Calculated properties

Crystal; System; Theory; Remark; Result
low-cristobalite SiO₂(101) surface with 4.9 F per 100 Å²; "etch step (*O)2SiF2 + HCl(g) → (*O)SiClF2 + *OH (HCl breaking the Si-O back bond; once the site has reacted with 1 HF), 1.63 nm² cell"; r2SCAN+rVV10; -; change in outward dipole moment per cell from the initial surface to the adsorbed products 0.09 e Å
H_fcc/Ru(0001) at θ_H = 1; N atom (bonded to H, C and N) of intact adsorbed 1,2,4-triazole, coverage 0.99 per nm²; PBEsol ΔSCF on r2SCAN+rVV10 geometries; not checked against measurements; core-level N 1s binding-energy shift (relative to N bonded to H, C and N in gaseous triazole, after adding the adsorbate-free surface's work function) -1.39 eV
InGaZnO₄ (amorphous, low density, 5.53 g/cm³); "O atom (bonded to 1 In, 1 Ga and 1 Zn; to 1 In, 1 Ga and 2 Zn without the defect; 2.81 Å from the defect) at interstitial H (charge -1; as H on metal; nearest metals Ga at 1.6 Å, In at 2.5 Å, In at 2.5 Å, Zn at 2.6 Å and Ga at 2.6 Å)"; HSE06 on r2SCAN geometries; "such values missed their lab check; a learned potential made the glass; usually not the lowest form at this charge"; NQCC C_Q for ¹⁷O 5.03 MHz
polar orthorhombic (Pca21) HfO2 with Ta on 12.5% of the cation sites and N on 6.25% of the anion sites; stress-free, one quasi-random Hf28Ta4O60N4 cell; r2SCAN+rVV10; -; "orientationally averaged static dielectric constant, clamped cell 22.6; static k value along the long a-axis at fixed strain 20.2; strain-clamped static dielectric constant εbb 23.9; static dielectric constant parallel to the polarization axis c at constant strain 23.8"
α-AlF₃; Si_F; r2SCAN; -; "d_min(Si–Al), q = -3 2.25 Å; Si displacement from the ideal lattice site, charge state -3 1.08 Å"
trisilylamine adsorbed on fluorinated monoclinic HfO2(-111), with 18.3 F per nm²; coverage 0.76 per nm², intact; r2SCAN+rVV10; "the surface is metastable, as it has a lower form; a bond of the surface opens"; "net Bader charge of the adsorbate 0.14 e; VL shift upon adsorption -0.37 eV"
a-In-Zn-O (cation ratio In:Zn = 1:3); "Zn atom (bonded to 4 O; 3.26 Å from the defect) at interstitial H (charge -1; as H on metal; nearest metals Zn at 1.7 Å, Zn at 1.7 Å, Zn at 2.9 Å, In at 2.9 Å and Zn at 3.1 Å)"; r2SCAN; "not checked against measurements; a learned potential made the glass; usually not the lowest form at this charge; without the cell's charged background, about 0.2 eV higher per unit of positive charge; with the core hole its sign may differ"; "ΔEB(Zn 1s, initial state) with respect to the pristine-film Zn average -0.14 eV; Zn 1s binding energy shift without final-state effects, relative to the same atom in the absence of the defect 0.01 eV"
the gas-phase ion-pair formation e⁻ + MnCp → Mn⁺ + Cp⁻ + e⁻; -; B2GP-PLYP-D3(BJ)//ωB97X-D3(BJ); not checked against measurements; thermochemical onset at 0 K 7.88 eV